First-principles data

## indium sulfide (In2S5) (space group Cc, #9), neutral vacant S site (Va_S) (site 3 of 5), 28-atom cell, In-rich growth conditions
r²SCAN results
ΔEf: -0.2 eV

## palladium gold antimonide (PdAuSb2), slab model of the (10-10) surface, thickness ~15 Å, Sn replacing the outermost Sb atoms
PBEsol results
workfunction: 4.3 eV

## ordered NbTe0.25S1.75 (space group P3m1, #156)
r2SCAN+D3(BJ) results
density of electronic states g(E) within roughly 0.4 eV on either side of the Fermi level: 0.520 states/eV per atom
formation energy referenced to the P-3m1 phases of NbTe2 and NbS2: 8.210 meV per atom

## ordered PbS0.25Te0.5Se0.25 (space group I4/mmm, #139)
MACE-MPA-0 (machine-learned potential) results
remark: doubtful: the cell and its end members may not have kept one structure
formation energy referenced to the P4/mmm phases of Pb4STe3 and Pb4SSe3: 8.667 meV per atom

## CoAuSn6 (space group R-3), Pt substituting for Au, 1 in 4
r2SCAN+SOC results
density of electronic states g(E) within roughly 0.4 eV on either side of the Fermi level: 0.528 states/eV per atom

## Y4Zn2Ge2AsN7 (space group P1, #1), pair in the middle configuration
PET-MAD-S 1.6+D3(BJ) (machine-learned potential) results
remark: doubtful: the cells may differ in a second way, such as a distortion that only some of them made, so their differences needn't come from the stated change
energy change ΔE on forming the pair from isolated defects: 2.613 eV

## RuRh2Pd (space group R-3m)
MACE-MPA-0 (machine-learned potential) results
formation enthalpy: 0.0 eV/atom

## NiZrGeAs (space group P4/nmm, #129), (100) surface, film 7.4 angstroms in thickness
r²SCAN results
density of electronic states g(E) within roughly 0.2 eV on either side of the Fermi level: 0.759 states/eV per atom

## LaAu4 (space group I4/mmm)
PBEsol results
atomic volume: 21 Å3/atom

## MnIrCoAl intermetallic (space group F-43m, #216)
PBEsol results
B0: 231 GPa

## ZrGeO4 (space group I41/amd, #141), (110) surface, film 9.5 angstroms in thickness
AM05 results
remark: doubtful: it includes the strain energy of another functional's geometry
E_surf: 1.1 J m-2

## Ga6PAs2Sb3 (space group Cm, #8), neutral P on the Ga site (P_Ga) (next to 2 As and 2 Sb), 36-atom supercell, referenced to the pure elements
PET-OMat-S (machine-learned potential) results
ΔEf: 1.8 eV

## Cs2ReFBr5 (space group I4mm), (100) surface, 7.5 Å film
r²SCAN results
remark: not the ground state
CBM depth below vacuum: 4.1 eV

## rubidium nickel bromide (Rb2NiBr5) (space group I4mm, #107), Ba atom occupying a Rb lattice site (Ba_Rb), sublattice concentration 1/8
PBEsol results
net spin magnetisation per cell: 3 μB
max. atomic spin moment ms: 0.514 μB

## orthorhombic MgGeN2, Ag atom occupying a Mg lattice site (Ag_Mg), sublattice concentration 1/8
LDA results
net spin magnetisation per cell: 0.941 μB
max. atomic spin moment ms: 0.239 μB

## Y8P3Se4S (space group R-3m, #166), neutral native P interstitial (P_i), simulation box of 32 atoms
HSE12s results
density of electronic states g(E) within roughly 0.4 eV on either side of the Fermi level: 0.233 states/eV per atom

## CuAl4 (space group I4/mmm), (110) surface, 6.0 Å film
PBEsol results
remark: doubtful
density of electronic states g(E) within roughly 0.2 eV on either side of the Fermi level: 0.464 states/eV per atom

## two-layer pseudowollastonite (CaSiO3), Zn atom occupying a Si lattice site (Zn_Si) (site 2 of 2), sublattice concentration 1/6
HSE06 results
energy of substitution: 8.9 eV

## FePdNi intermetallic (space group P-6m2, #187)
AM05 results
magnetization M: 1.3 μB per atom

## Mg3YPd4 (space group P4/mmm), Lu substituting for Y, 1 in 4
r²SCAN results
density of electronic states g(E) within roughly 0.4 eV on either side of the Fermi level: 0.377 states/eV per atom

## NaMnCl3 (space group R-3), (10-11) surface, 10.8 Å film
PBEsol results
CBM depth below vacuum: 3.4 eV

## Ba8ZnGa2 intermetallic (space group C2/m, #12), (110) surface, film 11.0 angstroms in thickness
v2-sregTM results
workfunction: 2.3 eV

## Nb2MoAl9 (space group C2/m)
HSEsol results
density of electronic states g(E) within roughly 0.4 eV on either side of the Fermi level: 0.119 states/eV per atom
spin polarization P close to the Fermi level: 13.16 %
max. atomic spin moment ms: 0.546 μB

## Co2Ni2CuRu2 intermetallic (space group Pm, #6)
r²SCAN results
magnetization M: 1.0 μB per atom

## PdNi5Se8 (space group I-4m2), neutral Se interstitial, 28-atom cell, from the pure elements
PBEsol results
ΔEf: 1.7 eV

## GaAl4PSb4 (space group Imm2), (100) surface, 6.4 Å film
WC results
remark: doubtful: it includes the strain energy of another functional's geometry
E_surf: 0.7 J m-2

## ordered Cs0.75K0.25Cl (space group Cmmm, #65), neutral vacant Cs site (Va_Cs) (site 1 of 2), 32-atom supercell, referenced to the pure elements
r2SCAN+rVV10 results
ΔEf: 5.7 eV

## TaW3S4Se4 (space group Cm, #8), Sb atom occupying a Se lattice site (Sb_Se) (site 4 of 4), sublattice concentration 1/8
SCAN+rVV10 results
density of electronic states g(E) within roughly 0.4 eV on either side of the Fermi level: 0.236 states/eV per atom

## InAl5 intermetallic (space group P4/mmm, #123), neutral In on the Al site (In_Al) (site 2 of 3), 54-atom cell, In-rich growth conditions
r2SCAN+D3(BJ)-ATM results
ΔEf: 0.8 eV

## ScIBr (space group P21/m, #11), two-dimensional crystal, 4 monolayers
HSE06+D3(BJ) results
workfunction: 3.1 eV

## ordered Cd0.4Zn0.6S0.4Se0.6 (space group Imm2, #44)
PBEsol results
B0: 64 GPa

## yttrium silicide (YSi) (space group P21/m, #11)
r²SCAN results
B0: 93 GPa